HSE03 gives a thin film exposing the (11-20) face of ZnBeS₂ (about 7 Å thick ({110} on the underlying cubic axes), with O for the outermost S) an electron affinity χ of 2.9 eV.